Simulation summary

Within r2SCAN, interstitial H near Si₃N₄-covered polar faces of Al₀.₂₅Ga₀.₇₅N (0.1 Å into the amorphous Si3N4 from interface 2, the N face, (000-1), of Al0.25Ga0.75N against Si3N4, bonded to 1 N at charge +1, bonded to 1 Si at charge -1) (remark: one site in one model; a metastable level in HSE06; the H stays a proton, with its electrons on the stack's own atoms; the same calculation in HSE06 missed its lab check) is found to have a transition level above valence band of Al0.25Ga0.75N (0/-1) of 2.11 eV.